DFT results

Al2Ge4O11 (P-1) / GGA-PBEsol / calculated band gap 1.85 eV
MgAlB4 (P6/mmm), 1 + 1 superlattice / DFT-LDA / calculated band gap 0.00 eV; vs measured: MgAlB4 (phase not stated): band gap = 0 eV (a metal, no gap)
TiSiC2 (P3m1), at 9 GPa / DD-r²SCANH / calculated band gap 1.51 eV
ZnTe (P3m1) / HSE / calculated band gap 2.25 eV; vs measured: ZnTe (F-43m): band gap = 2.26 eV (bulk)